DFT results

hafnium indium carbide MAX phase (P6_3/mmc, #194), Ta at the Hf position, 25% Ta doping | MS2 | D(E) averaged from about 0.4 eV below to about 0.4 eV above EF 0.316 states/eV per atom
VNi12Ga3 (P4/mmm), Zn substituting for Ni (site 2 of 5), 8.33% Zn | DFT (LDA) | D(E) averaged from about 0.4 eV below to about 0.4 eV above EF 0.624 states/eV per atom | net spin magnetic moment per cell 0.000 μ_B | maximum atom-resolved spin moment 0.000 μ_B
Hf3Zr3VBi2 (P31m), Ta substituting for Zr, 1 in 9 | DFT-HSE06 (remark: doubtful: the cells may differ in a second way, such as a distortion that only some of them made, so their differences needn't come from the stated change) | D(E) averaged from about 0.4 eV below to about 0.4 eV above EF 0.512 states/eV per atom
In4N2PSb (Amm2, #38), Sn at the Sb position, 1 in every 4 substituted | vdW-DF2 | D(E) averaged from about 0.4 eV below to about 0.4 eV above EF 0.170 states/eV per atom